DFT-r2SCAN gives EuGaO3 (Pnma) a largest atomic moment of 5.98 μB, a magnetisation of 1.24 T and a lead of parallel spins over the best other order of 4 meV per magnetic atom.
r2SCAN+U gives CrOF (Pnma) a largest atomic moment of 2.31 μB, a magnetisation of 0.00 T and a lead of parallel spins over the best other order of -13 meV per magnetic atom.
r2SCAN+U+rVV10 predicts that WTcBr6 (P-31m) has a largest atomic moment of 1.91 μB and a magnetisation of 0.00 T.
DFT-r2SCAN gives NaV2Br2Cl4 (Pnn2) a largest atomic moment of 2.21 μB, a magnetisation of 0.28 T, a size of the spin polarisation at Fermi level of 100 % and a lead of parallel spins over the best other order of 12 meV per magnetic atom.